Calculated properties

HSE06 on r²SCAN geometries run on amorphous Ga-Zn-O with Ga:Zn = 5:1, O atom (bonded to 2 Ga and 1 Zn at 1.83 to 2.03 Å), quenched, defect-free, sample ID 6 (remark: such values missed their lab check; a learned potential made the glass) finished: C_Q(¹⁷O) = 4.05 MHz
LAK on r²SCAN geometries run on amorphous Ga-Zn-O with Ga:Zn = 1:2, O atom (bonded to 2 Ga and 2 Zn; 3.90 Å from the defect) at an O vacancy holding two H (charge +2; as one H on metal and a hydroxyl; the missing O was bonded to 2 Ga and 1 Zn; nearest metals Ga at 1.9 Å, Ga at 1.9 Å, Ga at 2.9 Å, Zn at 3.0 Å and Zn at 3.3 Å) (remark: such values missed their lab check; a learned potential made the glass) finished: C_Q(¹⁷O) = 3.38 MHz
r2SCAN meta-GGA run on amorphous In-Ga-O with In:Ga = 1:5, O atom (bonded to 3 Ga; 3.70 Å from the defect) at interstitial H (charge +1; as a hydroxyl; nearest metals Ga at 2.3 Å, Ga at 2.5 Å, Ga at 2.6 Å, Ga at 3.0 Å and Ga at 3.2 Å) (remark: such values missed their lab check; a learned potential made the glass) finished: C_Q(¹⁷O) = 5.76 MHz, quadrupole asymmetry parameter η = 0.52
HSE06 on r²SCAN geometries run on amorphous indium gallium zinc oxide with an atomic ratio of In:Ga:Zn = 3:2:1, O atom (bonded to 1 Ga and 2 Zn; 2.97 Å from the defect) at an O vacancy (charge 0; the missing O was bonded to 1 Ga and 3 Zn; nearest metals Zn at 1.6 Å, Ga at 1.7 Å, Zn at 2.3 Å, Zn at 2.5 Å and In at 3.2 Å) (remark: such values missed their lab check; a learned potential made the glass) finished: C_Q(¹⁷O) = 4.76 MHz
LAK on r²SCAN geometries run on amorphous indium gallium zinc oxide with an atomic ratio of In:Ga:Zn = 1:3:6, O atom (bonded to 1 In, 1 Ga and 1 Zn; 2.10 Å from the defect) at interstitial H (charge -1; as a hydroxyl; nearest metals Zn at 2.6 Å, Zn at 2.7 Å, Zn at 2.9 Å, Ga at 3.0 Å and In at 3.2 Å) (remark: such values missed their lab check; a learned potential made the glass; it may ionize in a larger cell; metals trap two of the electrons, and in HSE06 such forms are almost never as stable as charge +1) finished: C_Q(¹⁷O) = 2.58 MHz
r2SCAN meta-GGA run on amorphous Ga-Zn-O with Ga:Zn = 2:1, O atom (bonded to 3 Ga; 2.60 Å from the defect) at an O vacancy holding one H (charge +1; as H on metal; the missing O was bonded to 2 Ga and 1 Zn; nearest metals Ga at 1.7 Å, Zn at 1.8 Å, Ga at 3.0 Å, Zn at 3.3 Å and Ga at 3.5 Å) (remark: such values missed their lab check; a learned potential made the glass) finished: C_Q(¹⁷O) = 4.92 MHz, quadrupole asymmetry parameter η = 0.59
LAK on r²SCAN geometries run on amorphous-phase In2O3, O atom (bonded to 3 In; 3.30 Å from the defect) at an O vacancy holding two H (charge +2; as one H on metal and a hydroxyl; the missing O was bonded to 3 In; nearest metals In at 2.2 Å, In at 2.3 Å, In at 2.4 Å, In at 3.2 Å and In at 3.2 Å) (remark: such values missed their lab check; a learned potential made the glass) finished: C_Q(¹⁷O) = 3.52 MHz
HSE06 on r²SCAN geometries run on amorphous indium gallium zinc oxide with an atomic ratio of In:Ga:Zn = 4:1:1, O atom (neighbours Ga at 1.83 Å (which has 4 O), In at 2.15 Å (4 O), In at 2.15 Å (5 O); 2.47 Å from the defect) at interstitial H (charge -1; as H on metal; nearest metals In at 1.9 Å, In at 2.0 Å, In at 2.7 Å, In at 2.9 Å and In at 3.5 Å) (remark: such values missed their lab check; a learned potential made the glass; usually not the lowest form at this charge) finished: C_Q(¹⁷O) = 4.07 MHz, quadrupole asymmetry parameter η = 0.42
r2SCAN meta-GGA run on amorphous indium gallium zinc oxide with an atomic ratio of In:Ga:Zn = 2:3:1, O atom (bonded to 1 In and 2 Ga; 2.52 Å from the defect) at an O vacancy holding two H (charge +2; as one H on metal and a hydroxyl; the missing O was bonded to 2 In and 1 Ga; nearest metals Ga at 1.8 Å, In at 2.1 Å, In at 2.5 Å, Ga at 2.9 Å and Zn at 3.1 Å) (remark: such values missed their lab check; a learned potential made the glass) finished: C_Q(¹⁷O) = 6.16 MHz, quadrupole asymmetry parameter η = 0.43
LAK on r²SCAN geometries run on amorphous In-Zn oxide (In:Zn = 2:1), O atom (bonded to 3 In; 2.67 Å from the defect) at interstitial H (charge -1; as H on metal; nearest metals Zn at 1.7 Å, In at 2.1 Å, In at 2.2 Å, In at 3.0 Å and In at 3.0 Å) (remark: such values missed their lab check; a learned potential made the glass; usually not the lowest form at this charge) finished: C_Q(¹⁷O) = 3.72 MHz
HSE06 on r²SCAN geometries run on amorphous In-Zn-O with In:Zn = 5:1, O atom (bonded to 4 In at 2.08 to 2.20 Å), quenched, defect-free, sample ID 3 (remark: such values missed their lab check; a learned potential made the glass) finished: C_Q(¹⁷O) = 2.05 MHz
HSE06 on r²SCAN geometries run on amorphous indium gallium zinc oxide with an atomic ratio of In:Ga:Zn = 5:1:6, O atom (bonded to 1 In, 1 Ga and 2 Zn; 2.85 Å from the defect) at interstitial H (charge +1; as a hydroxyl; nearest metals Zn at 2.4 Å, Zn at 2.4 Å, In at 2.6 Å, Ga at 2.7 Å and In at 2.9 Å) (remark: such values missed their lab check; a learned potential made the glass) finished: C_Q(¹⁷O) = 2.06 MHz
LAK on r²SCAN geometries run on amorphous In-Ga-O with In:Ga = 3:1, O atom (bonded to 3 In and 1 Ga; 2.74 Å from the defect) at interstitial H (charge -1; as H on metal; nearest metals In at 1.7 Å, In at 2.1 Å, In at 2.9 Å, Ga at 3.0 Å and In at 3.6 Å) (remark: such values missed their lab check; a learned potential made the glass; usually not the lowest form at this charge; includes a lasting rearrangement of the glass) finished: C_Q(¹⁷O) = 2.66 MHz
r2SCAN meta-GGA run on amorphous In-Zn-O with In:Zn = 1:3, O atom (bonded to 3 In and 1 Zn at 2.10 to 2.20 Å), quenched, defect-free, sample ID 6 (remark: such values missed their lab check; a learned potential made the glass) finished: C_Q(¹⁷O) = 2.34 MHz, quadrupole asymmetry parameter η = 0.43
r2SCAN meta-GGA run on amorphous In-Ga-Zn oxide (In:Ga:Zn = 2:1:3), O atom (bonded to 1 In and 3 Zn; 3.44 Å from the defect) at an O vacancy (charge +2; the missing O was bonded to 2 In and 2 Zn; nearest metals In at 2.4 Å, In at 2.4 Å, Zn at 2.6 Å, Zn at 3.4 Å and Zn at 3.5 Å) (remark: such values missed their lab check; a learned potential made the glass) finished: C_Q(¹⁷O) = 3.07 MHz, quadrupole asymmetry parameter η = 0.20
LAK on r²SCAN geometries run on amorphous indium gallium zinc oxide with an atomic ratio of In:Ga:Zn = 1:1:4, O atom (bonded to 1 In, 1 Ga and 3 Zn; to 1 In, 1 Ga and 2 Zn without the defect; 3.49 Å from the defect) at interstitial H (charge +1; as a hydroxyl; nearest metals Zn at 2.4 Å, Zn at 2.4 Å, Zn at 2.5 Å, Zn at 2.7 Å and In at 2.7 Å) (remark: such values missed their lab check; a learned potential made the glass) finished: C_Q(¹⁷O) = 1.49 MHz
HSE06 on r²SCAN geometries run on amorphous indium gallium zinc oxide with an atomic ratio of In:Ga:Zn = 10:1:1, O atom (bonded to 3 In and 1 Ga; 2.71 Å from the defect) at an O vacancy holding two H (charge 0; as two H on metals; the missing O was bonded to 3 In and 1 Ga; nearest metals Ga at 1.8 Å, In at 2.3 Å, In at 2.4 Å, In at 2.5 Å and In at 3.6 Å) (remark: such values missed their lab check; a learned potential made the glass; includes a lasting rearrangement of the glass) finished: C_Q(¹⁷O) = -2.86 MHz
r2SCAN meta-GGA run on amorphous Ga-Zn-O with Ga:Zn = 1:1, O atom (bonded to 2 Ga and 1 Zn at 1.88 to 1.94 Å), quenched, defect-free, sample ID 5 (remark: such values missed their lab check; a learned potential made the glass) finished: C_Q(¹⁷O) = 4.90 MHz, quadrupole asymmetry parameter η = 0.29
r2SCAN meta-GGA run on amorphous Ga-Zn-O with Ga:Zn = 1:5, O atom (bonded to 2 Ga and 1 Zn; 3.10 Å from the defect) at interstitial H (charge -1; as H on metal; nearest metals Zn at 1.6 Å, Zn at 1.8 Å, Zn at 3.1 Å, Zn at 3.2 Å and Ga at 3.3 Å) (remark: such values missed their lab check; a learned potential made the glass; usually not the lowest form at this charge) finished: C_Q(¹⁷O) = 3.61 MHz, quadrupole asymmetry parameter η = 0.55
r2SCAN meta-GGA run on amorphous In-Zn-O with In:Zn = 1:5, O atom (bonded to 1 In and 3 Zn; 3.75 Å from the defect) at an O vacancy with one H 4.0 Å away (charge -1; as H on metal; the missing O was bonded to 4 Zn; the metals nearest to the vacant site are In at 1.9 Å, Zn at 2.0 Å, Zn at 2.0 Å, Zn at 2.0 Å and In at 3.2 Å) (remark: such values missed their lab check; a learned potential made the glass; it may ionize in a larger cell; metals trap two of the electrons, and in HSE06 such forms are almost never as stable as charge +1) finished: C_Q(¹⁷O) = 2.92 MHz, quadrupole asymmetry parameter η = 0.48
HSE06 on r²SCAN geometries run on amorphous InGaZnO4 (cooled at 3 K/ps), O atom (bonded to 1 In and 3 Zn; 3.67 Å from the defect) at an O vacancy (charge +2; the missing O was bonded to 2 Ga and 2 Zn; nearest metals Ga at 2.1 Å, Zn at 2.2 Å, Zn at 2.3 Å, Ga at 2.4 Å and In at 3.4 Å) (remark: such values missed their lab check; a learned potential made the glass) finished: C_Q(¹⁷O) = 1.26 MHz
LAK on r²SCAN geometries run on amorphous In-Ga-Zn oxide (In:Ga:Zn = 2:1:2), O atom (bonded to 1 In, 1 Ga and 1 Zn; to 1 In, 1 Ga and 2 Zn without the defect; 2.48 Å from the defect) at an O vacancy holding one H (charge -1; as H on metal; the missing O was bonded to 1 In, 1 Ga and 1 Zn; nearest metals Ga at 1.5 Å, Zn at 1.9 Å, In at 2.0 Å, Zn at 3.4 Å and Zn at 3.7 Å) (remark: such values missed their lab check; a learned potential made the glass; it may ionize in a larger cell; metals trap two of the electrons, and in HSE06 such forms are almost never as stable as charge +1) finished: C_Q(¹⁷O) = 3.91 MHz
LAK on r²SCAN geometries run on amorphous In-Zn-O with In:Zn = 1:2, O atom (bonded to 1 In and 3 Zn; 3.46 Å from the defect) at interstitial H (charge +1; as a hydroxyl; nearest metals Zn at 2.4 Å, Zn at 2.5 Å, In at 2.7 Å, In at 2.7 Å and Zn at 3.0 Å) (remark: such values missed their lab check; a learned potential made the glass) finished: C_Q(¹⁷O) = -1.73 MHz
HSE06 on r²SCAN geometries run on amorphous In-Ga-O with In:Ga = 2:1, O atom (bonded to 4 In; to 3 In without the defect; 2.60 Å from the defect) at an O vacancy holding one H (charge -1; as H on metal; the missing O was bonded to 2 In and 1 Ga; nearest metals Ga at 1.6 Å, In at 1.9 Å, In at 2.4 Å, In at 3.1 Å and Ga at 3.1 Å) (remark: such values missed their lab check; a learned potential made the glass; metals trap two of the electrons, and in HSE06 such forms are almost never as stable as charge +1) finished: C_Q(¹⁷O) = 5.56 MHz